First-principles data

## methylated amorphous SiO2 (a model of SiOCH), with 2.8 Si-CH3 and 1.4 OH per nm², carrying the product of O-H* + Ru(C6H6)(chd) → O-Ru(C6H6)(chd·H)*, reaction Ru(C6H6)(chd·H)* + H2 → Ru(chd·H)(H2)* + C6H6 (with further changes of bonds), cell footprint 1.45 nm²
r2SCAN+rVV10 results
remark: not checked against measurements; a lower path may exist; one patch of a glass that a learned potential made; the slab may have a lower form
energy barrier with respect to the adsorbed state: 1.22 eV
ETS relative to the separated reactants: 1.15 eV

## gas-phase reaction [Au(iPr-fmd)]2 → 2 Au(iPr-fmd), iPr-fmd: N,N'-diisopropylformamidinato
ωB97M(2)//PBE0-D3(BJ) results
remark: not checked against measurements
reaction enthalpy for dissociation at 298 K: 548.8 kJ mol⁻¹

## amorphous InGaZnO4, O atom (neighbours Ga at 1.91 Å (which has 5 O), Zn at 2.01 Å (5 O), In at 2.08 Å (4 O); 2.61 Å from the defect) at an O vacancy (charge 0; the missing O was bonded to 2 In, 1 Ga and 1 Zn; nearest metals In at 1.8 Å, Zn at 1.9 Å, Ga at 2.2 Å, In at 2.7 Å and Zn at 3.2 Å)
r2SCAN with half a core hole results
remark: such values missed their lab check; a learned potential made the glass
shift in the O K-edge absorption threshold with respect to the same atom without the defect: -0.42 eV
O K-edge XANES centroid shift (same atom, with defect minus without): -0.33 eV

## gas-phase dissociative ionization e⁻ + MoCp2Me2 → MoCp2Me + CH3⁺ + 2 e⁻
ωB97M-V//ωB97X-D3(BJ) results
remark: not checked against measurements
Eth (thermochemical, 0 K): 11.54 eV

## the reaction NbCl5(g) + 11/2 SiHCl3(g) + H2(g) → NbSi2(s) + 7/2 SiCl4(g) + 15/2 HCl(g)
rev-vdW-DF2 results
remark: this method missed its lab check, putting depositions too far uphill
reaction energy (electronic): 3.76 eV
free energy change of the reaction at 200 °C, 1 bar of each gas: 1.84 eV
free energy change of the reaction at 300 °C, 1 bar of each gas: 1.46 eV
free energy change of the reaction at 400 °C, 1 bar of each gas: 1.08 eV

## 12.5 cat.% Y + 6.25 cat.% Ti co-doped tetragonal ZrO₂ (P42/nmc) with compensating O vacancies on 3.12% of O sites, fully relaxed Zr₂₆Y₄Ti₂O₆₂ supercell, one special quasi-random structure
HSE06 on r2SCAN+rVV10 geometries results
remark: not checked against measurements; the polar phase is strongly distorted
top of the occupied states relative to that of the polar Pca2_1 phase, anion-aligned: -0.12 eV
anion-aligned conduction band edge, with the polar Pca21 phase's conduction band edge as zero: 0.32 eV

## a-Ta₂O₅ slab with 4.7 surface OH per nm², reaction O-H* + HfCl4 → O-HfCl3* + HCl at a full inhibitor layer of acetic acid (bound by AcOH + OH* → C2H3O2* + H2O; 3.9 per nm²), less one molecule per cell,, cell footprint 1.27 nm²
ωB97M-V//r2SCAN+rVV10 results
remark: not checked against measurements; one patch of a glass that a learned potential made; other bonds change too; the slab has a lower form
reaction energy before product desorption, relative to the separated reactants: -1.96 eV
energy of the separated products relative to the separated reactants: -1.53 eV

## ZrCl4 adsorbed on bare Al(111), coverage 0.91 per nm², intact
r2SCAN+rVV10 results
closest bonding distance of adsorbate Zr to surface Al: 2.89 Å
closest bonding distance of adsorbate Cl to surface Al: 2.34 Å
largest Δd(Zr-Cl) on adsorption: 0.264 Å

## Si(100)-(2×1) with two H atoms per dimer, one at each end, O atom (in O3Ru; bonded to Ru, and to 2 Si of the surface; one of 2 alike) of reacted RuO4 (split into O2Ru (on Si) and 2 × O (on Si)), surface coverage 0.85 nm⁻²
HSE06 ΔSCF on r2SCAN+rVV10 geometries results
remark: not checked against measurements; other products may be lower
O 1s BE shift (reference: O attached to Ru in RuO₄ vapor): -3.19 eV

## bilayer of α-In2Se3-type Ga2S3 (fourfold side down) sliding from AbBcA BcCaB to AbBcA CaAbC stacking, site letters run upward through the stack, cations lowercase and anions uppercase
r2SCAN+rVV10 results
in-plane lattice parameter a constrained to the monolayer value: 3.593 Å

## the reaction Ir(CH2CHCHCH2)(Cp)* + O* → Ir(CH2CHCHCH2)* + cyclo[CH(O)CHCHCHCH]* on Ir(111)
RPBE//rev-vdW-DF2 results
remark: the path may rise further; only an estimate, as no saddle converged
barrier height from the separately adsorbed reactants: 1.41 eV

## an isolated pair of neutral Kr and Pt atoms, lowest electronic state found, relative to the separate atoms
scalar-relativistic ωB97M-V results
remark: not checked against measurements
interaction energy at a separation of 0.8 Å: 607.6 eV
interaction energy at a separation of 0.9 Å: 372.9 eV
interaction energy at a separation of 1 Å: 230.6 eV

## reaction MoCp(CO)2(NO)* + H* → Mo(CO)2(NO)* + CpH* on Mo(110) precovered with 11.4 H per nm², 1.75 nm² of surface per periodic cell
r2SCAN+rVV10//rev-vdW-DF2 results
remark: the same calculation in rev-vdW-DF2 missed its lab check on clean surfaces' barriers; an adsorbed state may be short-lived; only an estimate, as no saddle converged
barrier height from the separately adsorbed reactants: 5.67 eV

## gas-phase ion-pair formation e⁻ + Zn(nPr) → Zn⁺ + nPr⁻ + e⁻
ωB97M-V//ωB97X-D3(BJ) results
remark: not checked against measurements
Eth (thermochemical, 0 K): 9.96 eV

## dissociative electron capture by Ti(NCO)₄ in the gas phase giving Ti(NCO)₃ + NCO⁻
r2SCAN-D4//ωB97X-D3(BJ) results
remark: not checked against measurements
Eth (thermochemical, 0 K): 1.01 eV

## H + SiH₃Cl → HCl + SiH₃ (abstraction, gas phase)
ωB97X-D3(BJ) results
d(Si-Cl) for the reacting bond of reactant 1: 2.05 Å
Mayer bond order in reactant 1 of the Si–Cl bond involved in the reaction: 1.13
q(Si) (Hirshfeld, reactant 1): 0.34 e

## symmetric Σ5 [001] tilt grain boundary on the (310) plane of CsCl-type NiAl containing Ni in place of Al, solute coverage of 1.29 nm⁻²
LAK + Landauer transport results
remark: the same calculation in r2SCAN missed its lab check on pure metals' clean boundaries; may not be converged
ΔRA relative to the clean boundary: -0.023 fΩ m²
specific resistance: 0.572 fΩ m²
R̄: 36.3 %
Landauer conductance per unit cross-sectional area: 0.6356 ×10¹⁵ S/m²

## baddeleyite-type HfO₂, point defect Se_O, O site with Hf coordination number 3 and average bond distance 2.08 Å, supercell moment 0 μB for charge +6, 1 μB for charge +5, metastable atomic arrangement for charge +5
DD-r2SCAN results
remark: it has rearranged away from the named sites; one charge is never the lowest (negative U); an unsure charge correction; such barriers missed their lab check, and real ones can be far lower
Marcus barrier for conduction-band electron capture by the +6 charge state: 0.81 eV

## reaction HMe-amd* → Me-amd* + H* on Al/Ir-terminated IrAl(110), HMe-amd: N,N'-dimethylacetamidine, Me-amd: N,N'-dimethylacetamidinate
optB88-vdW//rev-vdW-DF2 results
remark: the same calculation in rev-vdW-DF2 missed its lab check
energy barrier for the surface reaction from the adsorbed initial state: 0.48 eV
ETS − E(gas-phase reactant): -1.20 eV

## reaction Al(N(CH3)2)2* → Al(N(CH3)2)* + N(CH3)2* on Al-terminated Al3Ta(110)
harmonic transition-state theory on r2SCAN+rVV10//rev-vdW-DF2 results
remark: the same calculation in rev-vdW-DF2 missed its lab check on barriers
log10(kf/s⁻¹) at 200 °C: 1.1
log10(kf/s⁻¹) at 300 °C: 3.2
log10(kf/s⁻¹) at 400 °C: 4.7
log10(k_rev/s⁻¹) at 300 °C, per site at unit coverages: 8.8

## Sc2Au2Sn (space group P4/mbm), r2SCAN structure
hybrid DFT (HSE06) results
ρλ along the a axis at constant λ: 46.6 ×10⁻¹⁶ Ω m²
ρ₀λ product along c (constant mean free path approximation): 8.69 ×10⁻¹⁶ Ω m²
ratio λ/⟨σ⟩ of mean free path to direction-averaged conductivity (constant λ): 19.0 ×10⁻¹⁶ Ω m²

## c-In₂O₃, Hᵢ–N_O pair, charge +1, spin 1/2, about C1 symmetry, nucleus: In with 5 O at 2.14 to 2.32 Å and 1 N at 2.15 Å, 2.15 Å from the atom with the most spin
hybrid DFT (HSE06) results
remark: this charge is never the stable one; the sign means little, as η is near 1
CQ(¹¹⁵In): -221 MHz
electric field gradient asymmetry parameter: 1

## NbC (space group Fm-3m), migration of the Nb vacancy, self-diffusion, chemical potential range limited by elemental solids or spontaneous vacancy formation, neighboring compounds on the phase diagram disregarded
DFT (r2SCAN) results
remark: this method missed its lab check; diffusion in real samples may be far faster
activation energy of diffusion with equilibrium vacancies, Nb-rich: 8.06 eV
activation energy of diffusion with equilibrium vacancies, C-rich: 7.99 eV

## gas-phase dissociative ionization e⁻ + AlCl2(dmp) → AlCl(dmp)⁺ + Cl + 2 e⁻, dmp: 3-dimethylaminopropyl
PBE0-D3(BJ)//ωB97X-D3(BJ) results
remark: not checked against measurements
Eth (thermochemical, 0 K): 10.61 eV

## Rh₃P₂ (space group P-4m2), r2SCAN-optimized geometry
hybrid DFT (HSE06) results
remark: the lattice has imaginary phonons at 295 K in one or more functionals
average Fermi velocity: 5.25 ×10⁵ m/s

## O₂ on Hf/N-terminated HfN(100)
RPBE//rev-vdW-DF2 results
remark: the same calculation in rev-vdW-DF2 missed its lab check; the program warned about an electronic state
adsorbate binding energy (negative = attractive): -3.60 eV
formation energy relative to H₂O(g) and H₂(g): 1.12 eV

## unmodified copper (100), ordered monolayer of the thiol C10H5F17S (R-SH → RS* + ½ H2, R = 1H,1H,2H,2H-perfluorodecyl)
optB88-vdW on rev-vdW-DF2 geometries results
remark: this kind of calculation missed its lab check; without the metal adatoms that real thiolates bind
grafting density σ with minimum energy per molecule (σ = 2.25, 2.63 or 3.16): 2.63 molecules/nm²

## the reaction CH3N(C)CH2* → CH3N(C)CH* + H* on Ni(111)
harmonic transition-state theory on RPBE//rev-vdW-DF2 results
log10(kf/s⁻¹) at 200 °C: 5.9
log10(kf/s⁻¹) at 300 °C: 7.3
log10(kf/s⁻¹) at 400 °C: 8.2
log10(k_rev/s⁻¹) at 300 °C, per site at unit coverages: 7.6

## a single Rh adatom on Rh(111) with Au in a quarter of its top layer
transition-state theory on RPBE with PBEsol's prefactor results
remark: not checked against measurements; functionals disagree on its spin; the added element's arrangement is assumed
hop frequency per pathway in the easiest direction at 25 °C: 13 s⁻¹
hop frequency per pathway in the easiest direction at 100 °C: 2200 s⁻¹
hop frequency per pathway in the easiest direction at 250 °C: 820000 s⁻¹
hop frequency per pathway in the easiest direction at 400 °C: 2.2e+07 s⁻¹

## amorphous indium zinc oxide with an atomic In:Zn ratio of 1:5, In atom (neighbours O at 2.11, 2.12, 2.17, 2.20 and 2.26 Å; nearest metal In at 3.10 Å; 5.67 Å from the defect) at an O vacancy (charge +1; the missing O was bonded to 3 In; nearest metals In at 1.9 Å, In at 2.2 Å, In at 2.9 Å, Zn at 3.1 Å and Zn at 3.2 Å)
LAK on r2SCAN geometries results
remark: not checked against measurements; a learned potential made the glass; it may ionize in a larger cell; the isotropic part lacks core polarization; this form is never the stable one in HSE06
isotropic hyperfine constant A_iso of ¹¹⁵In: 23.6 MHz
principal ¹¹⁵In hyperfine coupling constant of least magnitude: 23.5 MHz
middle eigenvalue of the In-115 hyperfine matrix (ordered by magnitude): 23.5 MHz
largest-magnitude eigenvalue of the In-115 hyperfine matrix: 23.8 MHz

## electron-induced dipolar dissociation of gaseous MoCl₃Br into Br⁻ and MoCl₃⁺
CCSD(T)//ωB97X-D3(BJ) results
remark: not checked against measurements; some of this molecule's thresholds have a large triples correction
Eth (thermochemical, 0 K): 8.46 eV

## gaseous Si(OH)(NH2)(OSiH3)2
ωB97X-D3(BJ) results
net dipole moment: 1.71 D